First-principles data

We ran r2SCAN ΔSCF on r2SCAN+rVV10 geometries on a surface Ni atom (bonded to 5 Si, and to Ga of the adsorbate; 0.1 Å above the adsorbate-free surface's top heavy atom) beside reacted GaMe3 (split into CH3Ga (on Ni and Si) and 2 × CH3 (on Si)) on clean NiSi(010) surface (indexed in Pnma with b as the shortest axis) (coverage 0.89 per nm²) (remark: its lab check passed, but had no case like this; the thin slab distorts; the surface is metastable, as it has a lower form; its calibration, in a metal, may not carry over; other products may be lower) and found that its core-level Ni 2p3/2 binding energy (from the Fermi level, calibrated to one measured line) is 853.08 eV. When a surface Ni atom (bonded to 6 Al and 4 Ni, and to Si of the adsorbate; 0.1 Å below the adsorbate-free surface's top heavy atom) beside reacted SiMeCl3 (split into CH3Cl2Si (on Ni) and Cl (on Al and Ni)) on clean NiAl(110) (coverage 1.08 per nm²) is calculated with r2SCAN ΔSCF on r2SCAN+rVV10 geometries (remark: its lab check passed, but had no case like this; other products may be lower), the core-level Ni 2p3/2 binding energy (from the Fermi level, calibrated to one measured line) is 853.55 eV, the core-level Ni 2p3/2 binding-energy shift (relative to the substrate's own line) is 0.68 eV, the initial-state part of the Ni 2p3/2 shift (relative to the substrate's own line) is 0.64 eV and the final-state (screening) part of the Ni 2p3/2 shift (relative to the substrate's own line) is 0.04 eV.